Crystal, Symmetry, Method, Remark, Magnetic moment per atom [Bohr magnetons per atom]
FeO, P42/mmc, r²SCAN, not the ground state; doubtful: the cell isn't fully relaxed, 1.93